Simulation summary

tetragonal PdV<sub>4</sub>Zn (space group P4/mmm), keeping the V<sub>4</sub>NiZn lattice by HSE => lowest Γ-point phonon frequency excluding acoustic modes (imaginary reported as negative) 71.95 cm-1